[r²SCAN] CuY (Cmcm): colour CIELAB (L*) = 81, colour CIELAB (a*) = 1, colour CIELAB (b*) = 13, colour CIELAB (C*) = 13
[r2SCAN+rVV10] Bi6SnCa2 (C2/m): colour CIELAB (L*) = 84, colour CIELAB (a*) = 0.00, colour CIELAB (b*) = 0.00, colour CIELAB (C*) = 0.00